- polar orthorhombic zirconium oxide, neutral Va_Zr, 24-atom cell, O-rich: r2SCAN (remark: doubtful: it includes the strain energy of another functional's geometry) formation energy E_f 5.90 eV